Calculated properties

According to HSEsol, hexagonal BaIrO3 (P63mc, no. 186) has a calculated band gap of 0.0 eV. Experiment gives BaIrO3 (9R, C2/m) an optical gap of 0.15 eV (single crystal, approximate, gap opening below the 180 K magnetic transition).